{"formula": "Hf1 N4 Ti2 Zr1", "sg": "I-4m2, #119", "case": "substitutional Bi impurity at the Ti site (site 2 of 2), 1 out of 8", "xc": "r²SCAN", "density of states within about 0.4 eV of the Fermi energy [states/eV per atom]": 0.387}
{"formula": "N3 Ti1 Zr2", "sg": "P-3m1, #164", "case": "neutral N vacancy (next to 6 Zr), 24-atom host supercell", "xc": "optB88-vdW", "density of states within about 0.4 eV of the Fermi energy [states/eV per atom]": 0.413}